At the DFT-r2SCAN level, a zirconium-for-yttrium substitution (site 1 of 2) in Y6PAs5 [C2/m] (1 of 18 replaced) shows an energy of substitution of 1.0 eV.

At the MACE-MPA-0 (machine-learned potential) level, Hg substituting for In in Li2AgInCl6 [R3] (1 in 4) shows an energy of substitution of 2.3 eV.

According to DFT-PBEsol, a lutetium-for-magnesium substitution in hexagonal magnesium diboride (1 of 24 replaced) has an energy of substitution of -1.7 eV.

At the DFT-HSE06 level, Sr substituting for Y in Y2Mo2O7 [Fd-3m] (1 in 8) shows an energy of substitution of 1.4 eV.

At the MS-B86bl level, Sb substituting for Te in YAsTe [Pnma] (1 in 8) (remark: doubtful: it includes the strain energy of another functional's geometry) shows an energy of substitution of 1.4 eV.

At the DFT-r2SCAN level, a cobalt-for-iridium substitution in IrLaO4 [P21/c] (1 of 4 replaced) (remark: doubtful: the cells may be in different spin or electronic states, so their differences needn't come from the stated change) shows an energy of substitution of -0.7 eV.

According to r2SCAN+rVV10, a magnesium-for-indium substitution in InZnAg5 [P4/mmm] (1 of 4 replaced) has an energy of substitution of -0.2 eV.

At the r2SCAN+SOC level, a tantalum-for-vanadium substitution in A15 PtV3 [Pm-3n] (1 of 24 replaced) (remark: doubtful: it includes the strain energy of another functional's geometry) shows an energy of substitution of 0.2 eV.

At the DFT-PBEsol level, a lead-for-aluminum substitution in aluminum antimonide [F-43m] (1 of 27 replaced) shows an energy of substitution of 1.2 eV.

At the DFT-HSE06 level, a nickel-for-copper substitution in GaCu6O8 [I4/mmm] (1 of 12 replaced) shows an energy of substitution of -1.7 eV.

According to DFT-PBEsol, Te substituting for Sb (site 2 of 2) in Y5ScSb6 [C2/m] (1 in 18) has an energy of substitution of -0.8 eV.

According to DFT-r2SCAN, a fluorine-for-oxygen substitution (next to 2 Cd, 2 Mg and 2 Zn) in ordered Mg0.25Cd0.25Zn0.5O [Cmmm] (1 of 16 replaced) has an energy of substitution of 0.1 eV.

At the DFT-HSE06 level, an aluminum-for-tin substitution (4-fold site) in Sn2Ir2Mg [P2/c] (1 of 12 replaced) (remark: doubtful: it includes the strain energy of another functional's geometry) shows an energy of substitution of -0.7 eV.

At the AM05 level, Ba substituting for Sr (site 1 of 2) in Sr6S5Se [C2/m] (1 in 24) (remark: doubtful: it includes the strain energy of another functional's geometry) shows an energy of substitution of 0.2 eV.

According to SCAN+rVV10, a zinc-for-aluminum substitution (next to 4 As) in ordered In0.6Al0.4As0.8Sb0.2 [C2] (1 of 6 replaced) (remark: doubtful: it includes the strain energy of another functional's geometry) has an energy of substitution of 1.1 eV.

According to r2SCAN+D3(BJ)-ATM, a niobium-for-copper substitution in L12 Cu3Pd [Pm-3m] (1 of 24 replaced) has an energy of substitution of 0.0 eV.